Compound	Case	Theory	Remark	Fermi level position below the VBM in a rigid-band model of the undoped host with the same number of holes [eV]	Density of states at E<sub>F</sub> with the host bands unperturbed and E<sub>F</sub> shifted to give the same hole concentration [per eV per cm³]
F-43m ZnTe host with nitrogen incorporated at 3.12% of the tellurium lattice positions (5.6×10²⁰ cm⁻³)	ordered neutral dopants, r2SCAN+rVV10 lattice parameters of the pristine host, spin-orbit coupling neglected	r²SCAN	not checked against measurements	0.160	5.3e+21